Calculated properties

Zr2VWCo2Si4 (C222) was studied in SevenNet-0 (machine-learned potential), where its polycrystalline shear wave velocity equals 2.000 km/s and its Debye temperature ΘD from the average sound velocity equals 275.1 K.
Within MACE-MPA-0 (machine-learned potential), Y2Hf2Ru3Ir (I4mm) is found to have a polycrystalline shear wave velocity of 2.468 km/s and a Debye temperature ΘD from the average sound velocity of 310.4 K.
Within PBEsol, Ta2Ti2MoP5 (P-6m2) is found to have a polycrystalline shear wave velocity of 3.746 km/s and a Debye temperature ΘD from the average sound velocity of 501.6 K.
Sc4S4TeSe (C2/m) was studied in PBEsol, where its polycrystalline shear wave velocity equals 3.024 km/s and its Debye temperature ΘD from the average sound velocity equals 351.1 K.
GaAl3As3Sb (Amm2) was studied in HISS, where its polycrystalline shear wave velocity equals 3.230 km/s and its Debye temperature ΘD from the average sound velocity equals 369.2 K.
Within PBEsol, KLaTi2O6 (C2/m) is found to have a polycrystalline shear wave velocity of 3.285 km/s and a Debye temperature ΘD from the average sound velocity of 429.5 K.
Within PBEsol, YNaSTe (Cmmm) is found to have a polycrystalline shear wave velocity of 2.688 km/s and a Debye temperature ΘD from the average sound velocity of 301.2 K.
Within MACE-MPA-0 (machine-learned potential), Zn5S3TeSe (P1) is found to have a polycrystalline shear wave velocity of 2.458 km/s and a Debye temperature ΘD from the average sound velocity of 289.1 K.